trigonal ordered SnSe₀.₂₅S₁.₇₅ in P3m1 by PBE+D3 => theoretical smallest direct gap 1.238 eV
rhombohedral ScSbSe₂Te in R3m by SevenNet-l3i5+D3(BJ) (machine-learned potential) => bulk modulus 38 GPa
2H-WS2 in P63/mmc, sheet, 4 layers by rev-vdW-DF2 => mean distance to the nearest neighbour 2.417 Å, height between the outermost atoms 21.81 Å, mean spacing of the layers 6.219 Å
hexagonal Laves phase ZrOs₂, (10-10) surface plane, thickness t = 9.0 Å by DFT (r2SCAN) => work function 4.0 eV